{"formula": "HfWN2", "sg": "P-6m2, #187", "xc": "RPBE", "computed energy band gap [eV]": 0.00}
{"formula": "Sc2NBr3", "sg": "Ibam, #72", "case": "P = 3 GPa", "xc": "r2SCAN", "computed energy band gap [eV]": 2.13}
{"formula": "LuAlO3", "sg": "I4/mcm", "xc": "vdW-DF-cx", "computed energy band gap [eV]": 3.85}
{"formula": "WSe3", "sg": "P4/mbm", "case": "+1.5% biaxial strain in the (001) plane", "xc": "HSE06@PBE", "computed energy band gap [eV]": 0.96}